At the HSE level, the (0 0 1) surface plane of Sr₂ScO₃F in No. 129 (outermost layer F, subsurface Sr, from the bulk band edges) shows an electron affinity χ of -0.34 eV.

At the HSE level, the (101̄0) surface plane of Ba₂Zn₂O₂TeSe in No. 156 (outermost layer half a layer of Zn₂O₂, subsurface BaTe, from the bulk band edges) shows an electron affinity χ of 2.62 eV.

At the r²SCAN level, the (001) surface of Ba2SrIrO6 in C2/m (ending in half a plane of Sr over O, from the bulk band edges) shows an electron affinity χ of 1.59 eV.

According to r2SCAN+rVV10 with HSE06 band edges, a Te vacancy defect (v_Te) in Mg₂TeSe in No. 8 (position 2a, x/a = 0.67, y/b = 0, z/c = 0.53) (remark: further charges may be stable) has a number of singly occupied orbitals in the +2 charge state of 0.00, a number of singly occupied orbitals in the 0 charge state of 0.00 and a number of singly occupied orbitals in the -1 charge state of 1.

At the r2SCAN with HSE06 band edges level, a Sr vacancy defect (v_Sr) in Sr₂Bi₂O₂S₃ in No. 12 shows a ZPL (e⁻ capture at q = +4) of 1.14 eV, an E_rel (e⁻ capture at q = +4) of 0.51 eV, a mean phonon energy E_ph for capture of an electron by the +4 charge state of 25 meV, a lower bound on the Huang–Rhys factor S for electron capture in charge state +4 of 20.2, a classical CC-diagram barrier to nonradiative electron trapping by a defect of charge +4 of 0.20 eV and a peak photon energy emitted if electron capture by the +4 charge state is radiative of 0.63 eV.

According to r²SCAN, the (0 0 1) surface plane of Sr₂WO₅ in No. 15 (outermost layer half a layer of O, subsurface Sr, from the bulk band edges) has an ionization energy of 4.68 eV.

According to r2SCAN on a learned potential's paths, O vacancy migration in CaSc₂O₄ in No. 62 (ion charge: -2, path: the easiest) has a migration barrier of 0.76 eV.

At the r2SCAN with HSE06 band edges level, Al vacancy in Sr2AlNbO6 in Fm-3m (in the growth that favours it most) (remark: further charges may be stable) shows a defect formation energy at the valence band maximum (q = +1) of 4.53 eV, a defect formation energy at the valence band maximum (q = 0) of 5.89 eV, a defect formation energy at the valence band maximum (q = -1) of 7.51 eV and a defect formation energy at the valence band maximum (q = -3) of 8.98 eV.